At the HSE06-D3(BJ)//r2SCAN+rVV10 level, the ligand transfer F* + SiHCl(CH3)2 → Cl* + SiHF(CH3)2, which hands Cl to a top Si atom (originally bonded to 3 O and 1 F) on (101) surface of α-cristobalite SiO$_2$ with 4.9 F/nm² (lateral cell area of 1.63 nm²) (remark: r2SCAN+rVV10 missed its lab check on barriers) shows an activation barrier (from the adsorbed state) of 1.92 eV, a transition-state energy (relative to the separated reactants) of 1.47 eV, a reverse barrier (from the adsorbed products) of 1.66 eV and an overall barrier (largest rise from any state to a later one, desorption included) of 1.92 eV.
At the rev-vdW-DF2//r2SCAN+rVV10 level, the reaction H2(g) + Cl* → H* + HCl(g) (exchange with a surface group; the two bonds swap partners) at a surface Si atom on Si(111)-Cl surface (1.15 nm² slab cell) (remark: not checked against measurements; a higher saddle may lie on the way) shows an activation barrier (from the adsorbed state) of 2.19 eV, a transition-state energy (relative to the separated reactants) of 2.16 eV and a reverse barrier (from the adsorbed products) of 1.58 eV.